1. C$_{11}$H$_{12}$N$_4$O in C2/c: r2SCAN+rVV10 electron mass parallel to the b-axis 2.4 m0, electron effective mass at 20° from the normal to the bc plane 15 m0, effective electron mass at 20° to the c direction 43 m0